optB88-vdW//rev-vdW-DF2 gives CO₂ on CO-covered, Al-terminated RuAl(100) (CO coverage 11.2 nm⁻²) (slab cell with a surface area of 1.07 nm²) (remark: the same calculation in rev-vdW-DF2 missed its lab check on clean surfaces; an adsorbed state may be short-lived; it binds differently on the clean surface) a change in adsorption energy from the clean surface (positive if weaker) of 1.51 eV.
optB88-vdW//rev-vdW-DF2 gives atomic Al adsorbed on Al-terminated θ-CuAl2(001) precovered with 8.2 F per nm² (slab cell with a surface area of 1.83 nm²) (remark: the same calculation in rev-vdW-DF2 missed its lab check on clean surfaces; the surface itself rearranges; may include a further rebuilding of the surface; the clean surface's cell may differ in width) a change in adsorption energy from the clean surface (positive if weaker) of 0.45 eV.
RPBE//rev-vdW-DF2 gives Ti(CH₃)Cl₃/C54-TiSi₂(111) (Si termination, CH₃ precoverage 8.8 nm⁻²) (slab cell with a surface area of 1.36 nm²) (remark: the same calculation in rev-vdW-DF2 missed its lab check on clean surfaces; the surface itself rearranges; an adsorbed state may be short-lived; it may split as it lands; may include a further rebuilding of the surface; it binds differently on the clean surface) a change in adsorption energy from the clean surface (positive if weaker) of 0.05 eV.
RPBE//rev-vdW-DF2 predicts that SiH₃Cl adsorbate on RuSi(110) in the CsCl structure, terminated by both Ru and Si, carrying 7.2 preadsorbed Cl per nm² (slab cell with a surface area of 0.97 nm²) (remark: the same calculation in rev-vdW-DF2 missed its lab check on clean surfaces; the layer rearranges into a higher form than its reference, and a lower one may exist; an adsorbed state may be short-lived; it may split as it lands) has a change in adsorption energy from the clean surface (positive if weaker) of 1.32 eV.